We ran r²SCAN+rVV10, quasi-harmonic to first order on ZnCuAgGeTe₄ (No. 82) and found that its mean linear thermal expansion coefficient at 300 K from r2SCAN is 8.8 10⁻⁶/K, its average linear thermal expansion coefficient from 300 to 1000 K calculated with r2SCAN is 9.2 10⁻⁶/K, its thermodynamic Gruneisen parameter γth at T = 300 K from the r2SCAN meta-GGA is 0.98, its isochoric temperature derivative of pressure at 300 K from r2SCAN is 1.38 MPa/K, its r2SCAN lattice thermal expansion coefficient (1/a)(da/dT) at 300 K is 11.1 10⁻⁶/K and its linear thermal expansion coefficient along the b axis at 300 K (r2SCAN) is 11.1 10⁻⁶/K. We ran r²SCAN, quasi-harmonic to first order on rock-salt TaC (Fm-3m) and found that its mean linear thermal expansion coefficient at 300 K from r2SCAN is 6.0 10⁻⁶/K, its average linear thermal expansion coefficient from 300 to 1000 K calculated with r2SCAN is 7.1 10⁻⁶/K, its thermodynamic Gruneisen parameter γth at T = 300 K from the r2SCAN meta-GGA is 2.14 and its isochoric temperature derivative of pressure at 300 K from r2SCAN is 5.99 MPa/K. When TaC (Fm-3m) is measured, the linear thermal expansion coefficient is 6.3 10⁻⁶/K (fcc).